First-principles data

With DD-PBE0 on HSE06 geometries, we obtain for Ta on Si's site in diamond cubic Si in Fd-3m (charge 0, spin 1/2, about D2d symmetry, nucleus: Si with 3 Si at 2.35 Å and 1 Ta at 2.51 Å, 2.51 Å from the atom with the most spin, mean of 4 alike) a spin density integrated over the atom's Voronoi cell of 0.028 electrons.